DFT results

P63mc CdSe(10-10) deposited on I4/mmm Sr4P2O(101) by r2SCAN+rVV10 → work per unit area to separate the interface into two free surfaces 0.95 J m⁻², shortest distance across the interface 2.47 angstrom, potential step due to the interface dipole 2.62 eV
Fm-3m CaTe(100) on P42/nmc ZrO2(001) by r2SCAN+rVV10 → work per unit area to separate the interface into two free surfaces 0.63 J m⁻², shortest distance across the interface 2.31 angstrom, potential step due to the interface dipole -0.30 eV
P-3m1 La2O3(01-11) deposited on I222 Ag2BaSnSe4(001) by r2SCAN+rVV10 → work per unit area to separate the interface into two free surfaces 0.62 J m⁻², shortest distance across the interface 2.38 angstrom, potential step due to the interface dipole -1.24 eV
Fd-3m Ge(110) deposited on Pbam PbZrO3(001) by r2SCAN+rVV10 → work per unit area to separate the interface into two free surfaces 0.85 J m⁻², shortest distance across the interface 1.88 angstrom, potential step due to the interface dipole 1.62 eV
NiAl(110) deposited on YOF(0001) (rhombohedral oxyfluoride structure) by r2SCAN+rVV10 (remark: this method failed a lab check: a work of adhesion's change between two substrates) → reversible work per unit area to separate the interface into two free surfaces 0.42 J m⁻², interfacial work of adhesion (bounded above by 2γ of the metal) 0.42 J m⁻², Young–Dupré contact angle 142 deg
P4/nmm HfSiS(001) deposited on Fm-3m Co2FeAl(100) by r2SCAN+rVV10 → work per unit area to separate the interface into two free surfaces 2.06 J m⁻², shortest distance across the interface 2.09 angstrom, work function difference (HfSiS minus Co2FeAl) 0.62 eV
Rh(001) deposited on Ca-terminated CaZrO3(010) (orthorhombic perovskite structure) by r2SCAN+rVV10 (remark: this method failed a lab check: a work of adhesion's change between two substrates) → reversible work per unit area to separate the interface into two free surfaces 1.38 J m⁻², interfacial work of adhesion (bounded above by 2γ of the metal) 1.38 J m⁻², Young–Dupré contact angle 124 deg
P213 CoSi(110) deposited on F-43m ZnS(110) by r2SCAN+rVV10 (remark: this method failed a lab check: work of separation) → work per unit area to separate the interface into two free surfaces 0.90 J m⁻²